r²SCAN on HSE06 geometries predicts that a Ti atom occupying a La lattice site (Ti_La) in hexagonal La2O3 (charge +2, spin 1/2, about Cs symmetry, nucleus: La with 7 O at 2.31 to 2.69 Å, 2.67 Å from the atom with the most spin) (remark: the isotropic part lacks core polarization) has a ¹³⁹La isotropic hyperfine coupling constant of 1.56 MHz and an anisotropic ¹³⁹La hyperfine coupling constant b (A∥ = a + 2b) of 29.2 MHz.